First-principles data

DFT (r2SCAN) predicts that FeNiRh [Imm2] has a colour CIELAB (L*) of 82, a colour CIELAB (a*) of 1, a colour CIELAB (b*) of 0.00 and a colour CIELAB (C*) of 1.

DFT (r2SCAN) gives Ca2MgNi3As4 [P-4m2] a colour CIELAB (L*) of 60, a colour CIELAB (a*) of 5, a colour CIELAB (b*) of -11 and a colour CIELAB (C*) of 12.

DFT (r2SCAN) gives LaMgZn4 [P6/mmm] a colour CIELAB (L*) of 79, a colour CIELAB (a*) of 1, a colour CIELAB (b*) of -4 and a colour CIELAB (C*) of 4.

DFT (r2SCAN) predicts that BaSr2Mg2 [P4/mbm] has a colour CIELAB (L*) of 78, a colour CIELAB (a*) of 5, a colour CIELAB (b*) of 3 and a colour CIELAB (C*) of 6.

DFT (r2SCAN) predicts that MgZr2Pd9 [P4/mmm] has a colour CIELAB (L*) of 83, a colour CIELAB (a*) of -3, a colour CIELAB (b*) of 1 and a colour CIELAB (C*) of 3.

DFT (r2SCAN) predicts that Sc6ZnSb2 [P-62m] has a colour CIELAB (L*) of 70, a colour CIELAB (a*) of 4, a colour CIELAB (b*) of 7 and a colour CIELAB (C*) of 8.

DFT (r2SCAN) gives Sr2Ca5Sn3N2 [Cmmm] a colour CIELAB (L*) of 69, a colour CIELAB (a*) of 2, a colour CIELAB (b*) of -2 and a colour CIELAB (C*) of 3.

DFT (r2SCAN) gives TaPd8Al2 [Immm] a colour CIELAB (L*) of 80, a colour CIELAB (a*) of 0.00, a colour CIELAB (b*) of -2 and a colour CIELAB (C*) of 2.